gaseous Nb(OEt), name: ethoxoniobium
functional: binary-encounter-Bethe (BEB) theory on Hartree-Fock orbitals with an ωB97M-V threshold
remark: not checked against measurements; Hartree-Fock's electronic state may differ from DFT's
electron-impact ionization rate coefficient (Maxwellian electrons, kT = 2 eV): 1.6e-15 m³/s
electron-impact ionization rate coefficient (Maxwellian electrons, kT = 3 eV): 7.1e-15 m³/s
electron-impact ionization rate coefficient (Maxwellian electrons, kT = 5 eV): 2.9e-14 m³/s
electron-impact ionization rate coefficient (Maxwellian electrons, kT = 10 eV): 1.1e-13 m³/s

gaseous V(OMe)3, name: trimethoxovanadium
functional: binary-encounter-Bethe (BEB) theory on Hartree-Fock orbitals with an ωB97M-V threshold
remark: not checked against measurements; Hartree-Fock's electronic state may differ from DFT's
electron-impact ionization rate coefficient (Maxwellian electrons, kT = 2 eV): 3.6e-16 m³/s
electron-impact ionization rate coefficient (Maxwellian electrons, kT = 3 eV): 2.6e-15 m³/s
electron-impact ionization rate coefficient (Maxwellian electrons, kT = 5 eV): 1.7e-14 m³/s
electron-impact ionization rate coefficient (Maxwellian electrons, kT = 10 eV): 9.7e-14 m³/s

gaseous InMe(OH), name: hydroxo(methyl)indium
functional: binary-encounter-Bethe (BEB) theory on Hartree-Fock orbitals with an ωB97M-V threshold
remark: not checked against measurements
electron-impact ionization rate coefficient (Maxwellian electrons, kT = 2 eV): 4.4e-16 m³/s
electron-impact ionization rate coefficient (Maxwellian electrons, kT = 3 eV): 2.6e-15 m³/s
electron-impact ionization rate coefficient (Maxwellian electrons, kT = 5 eV): 1.4e-14 m³/s
electron-impact ionization rate coefficient (Maxwellian electrons, kT = 10 eV): 6.3e-14 m³/s

gaseous SiMe3(NHSiMe3), name: hexamethyldisilazane (HMDS)
functional: binary-encounter-Bethe (BEB) theory on Hartree-Fock orbitals with an ωB97M-V threshold
remark: not checked against measurements
electron-impact ionization rate coefficient (Maxwellian electrons, kT = 2 eV): 4.9e-16 m³/s
electron-impact ionization rate coefficient (Maxwellian electrons, kT = 3 eV): 4.3e-15 m³/s
electron-impact ionization rate coefficient (Maxwellian electrons, kT = 5 eV): 3e-14 m³/s
electron-impact ionization rate coefficient (Maxwellian electrons, kT = 10 eV): 1.7e-13 m³/s

gaseous GeH2(OH), name: dihydrido(hydroxo)germanium
functional: binary-encounter-Bethe (BEB) theory on Hartree-Fock orbitals with an ωB97M-V threshold
remark: not checked against measurements
electron-impact ionization rate coefficient (Maxwellian electrons, kT = 2 eV): 2.5e-16 m³/s
electron-impact ionization rate coefficient (Maxwellian electrons, kT = 3 eV): 1.6e-15 m³/s
electron-impact ionization rate coefficient (Maxwellian electrons, kT = 5 eV): 9.1e-15 m³/s
electron-impact ionization rate coefficient (Maxwellian electrons, kT = 10 eV): 4.3e-14 m³/s

gaseous Ge(SiH3), name: (silyl)germanium
functional: binary-encounter-Bethe (BEB) theory on Hartree-Fock orbitals with an ωB97M-V threshold
remark: not checked against measurements
electron-impact ionization rate coefficient (Maxwellian electrons, kT = 2 eV): 9.4e-16 m³/s
electron-impact ionization rate coefficient (Maxwellian electrons, kT = 3 eV): 5.1e-15 m³/s
electron-impact ionization rate coefficient (Maxwellian electrons, kT = 5 eV): 2.3e-14 m³/s
electron-impact ionization rate coefficient (Maxwellian electrons, kT = 10 eV): 9e-14 m³/s

gaseous CCl3Br, name: bromotrichloromethane
functional: binary-encounter-Bethe (BEB) theory on Hartree-Fock orbitals with an ωB97M-V threshold
remark: not checked against measurements
electron-impact ionization rate coefficient (Maxwellian electrons, kT = 2 eV): 2.7e-16 m³/s
electron-impact ionization rate coefficient (Maxwellian electrons, kT = 3 eV): 2.5e-15 m³/s
electron-impact ionization rate coefficient (Maxwellian electrons, kT = 5 eV): 1.8e-14 m³/s
electron-impact ionization rate coefficient (Maxwellian electrons, kT = 10 eV): 9.9e-14 m³/s

gaseous GeMe3(OSiH3), name: trimethyl(siloxy)germane
functional: binary-encounter-Bethe (BEB) theory on Hartree-Fock orbitals with an ωB97M-V threshold
remark: not checked against measurements
electron-impact ionization rate coefficient (Maxwellian electrons, kT = 2 eV): 2.7e-16 m³/s
electron-impact ionization rate coefficient (Maxwellian electrons, kT = 3 eV): 2.6e-15 m³/s
electron-impact ionization rate coefficient (Maxwellian electrons, kT = 5 eV): 1.9e-14 m³/s
electron-impact ionization rate coefficient (Maxwellian electrons, kT = 10 eV): 1.1e-13 m³/s

gaseous TaFCl4, name: tetrachlorofluorotantalum
functional: binary-encounter-Bethe (BEB) theory on Hartree-Fock orbitals with an ωB97M-V threshold
remark: not checked against measurements; Hartree-Fock's electronic state may differ from DFT's
electron-impact ionization rate coefficient (Maxwellian electrons, kT = 2 eV): 1.7e-16 m³/s
electron-impact ionization rate coefficient (Maxwellian electrons, kT = 3 eV): 1.9e-15 m³/s
electron-impact ionization rate coefficient (Maxwellian electrons, kT = 5 eV): 1.6e-14 m³/s
electron-impact ionization rate coefficient (Maxwellian electrons, kT = 10 eV): 9.7e-14 m³/s

gaseous SnCl4(thf), name: tetrachloro(tetrahydrofuran)tin
functional: binary-encounter-Bethe (BEB) theory on Hartree-Fock orbitals with an ωB97M-V threshold
remark: not checked against measurements
electron-impact ionization rate coefficient (Maxwellian electrons, kT = 2 eV): 3.5e-16 m³/s
electron-impact ionization rate coefficient (Maxwellian electrons, kT = 3 eV): 3.7e-15 m³/s
electron-impact ionization rate coefficient (Maxwellian electrons, kT = 5 eV): 2.9e-14 m³/s
electron-impact ionization rate coefficient (Maxwellian electrons, kT = 10 eV): 1.7e-13 m³/s

gaseous GaMe2(OH2), name: aquadimethylgallium
functional: binary-encounter-Bethe (BEB) theory on Hartree-Fock orbitals with an ωB97M-V threshold
remark: not checked against measurements
electron-impact ionization rate coefficient (Maxwellian electrons, kT = 2 eV): 1.1e-15 m³/s
electron-impact ionization rate coefficient (Maxwellian electrons, kT = 3 eV): 5e-15 m³/s
electron-impact ionization rate coefficient (Maxwellian electrons, kT = 5 eV): 2.2e-14 m³/s
electron-impact ionization rate coefficient (Maxwellian electrons, kT = 10 eV): 9.3e-14 m³/s

gaseous MnH(CO)4, name: tetracarbonylhydridomanganese
functional: binary-encounter-Bethe (BEB) theory on Hartree-Fock orbitals with an ωB97M-V threshold
remark: not checked against measurements; Hartree-Fock's electronic state may differ from DFT's
electron-impact ionization rate coefficient (Maxwellian electrons, kT = 2 eV): 4.3e-16 m³/s
electron-impact ionization rate coefficient (Maxwellian electrons, kT = 3 eV): 2.7e-15 m³/s
electron-impact ionization rate coefficient (Maxwellian electrons, kT = 5 eV): 1.5e-14 m³/s
electron-impact ionization rate coefficient (Maxwellian electrons, kT = 10 eV): 8e-14 m³/s